DFT results

PbSnS2, 2D sheet by GGA-PBEsol (remark: doubtful) → E_vac − E_CBM 2.6 eV
Cd5Se4Te (100) surface in I-4m2, film 8.9 angstroms in thickness by GGA-PBE → mean nearest-neighbour distance 2.656 Å, extent of the slab's atomic coordinates along the surface normal 7.298 Å, shortest nearest-neighbor distance 2.627 Å
SnPbO2 in P4mm by DFT-LDA → incompressibility 46 GPa
CdHgTe2 in P3m1, neutral missing tellurium atom (v_Te) (next to 3 Cd and 1 Hg), supercell of 36 atoms by GGA-PBEsol → avg. 1NN radial relaxation around the defect (+ outward, − inward) -0.648 Å, greatest distance moved by any host atom 3.824 Å
Mo3SeS5, 2D sheet by HSE → calculated E_gap 2.1 eV
YPbPS (110) surface in P4/mmm, film 5.8 angstroms in thickness by GGA-PBE → E_vac − E_CBM 2.9 eV
Ge3Si3N8 in C2, neutral N vacancy (site 4 of 4), 28-atom cell, from the pure elements by PET-OMat-S (machine-learned potential) → ΔE_f 3.6 eV
wolframite-type MnMoO4 in P2/c, In substituting for Mn, 1 in 4 by HSE03 (remark: not the ground state; doubtful) → calculated maximum gap around the Fermi energy 0.655 eV, calculated HOMO-LUMO energy gap ΔE_HL 0.342 eV, total spin moment per cell 14 μ_B, highest spin moment of any atom 4.445 μ_B